First-principles data

Calculations on Hf2Mo (Cmcm) (uniaxial strain ∥ [010]: -1%) with optB86b-vdW yield a N(E) within ~0.2 eV of E_F of 1.102 states/eV per atom.

With AM05, we obtain for AgAl3CuNiZr3 (P-6) a N(E) within ~0.2 eV of E_F of 0.542 states/eV per atom.

Calculations on AlCTi2 (R3m) with OFR2 yield a N(E) within ~0.2 eV of E_F of 0.355 states/eV per atom and an average v_F of 4.109 10⁵ m/s.

Calculations on ordered Ca2AuSb0.5P0.5 (P2/m) (at the lattice parameters of Ca4Au2AsP) with EV93 yield a N(E) within ~0.2 eV of E_F of 0.178 states/eV per atom.

With PBEsol+SOC, we obtain for Fe2NiGa (F-43m) a N(E) within ~0.2 eV of E_F of 0.540 states/eV per atom, a largest atomic spin magnetic moment of 2.603 μ_B and a largest magnitude of the atomic orbital moment μ_L of 0.054 μ_B.

With DFT (r2SCAN), we obtain for Ge3C (R3m) (-1.5% uniaxial strain along [11-20]) (remark: doubtful: the average over energy may be far from the value at the Fermi level itself, and can even change the other way) a N(E) within ~0.2 eV of E_F of 0.116 states/eV per atom.

With r2SCAN+SOC, we obtain for ReNi2 (Cmcm) a N(E) within ~0.2 eV of E_F of 0.695 states/eV per atom.

With r2SCAN+rVV10, we obtain for Co4ScZn (F-43m) a N(E) within ~0.2 eV of E_F of 0.972 states/eV per atom, a degree of spin polarisation around E_F of -55.32 % and a largest atomic spin magnetic moment of 1.728 μ_B.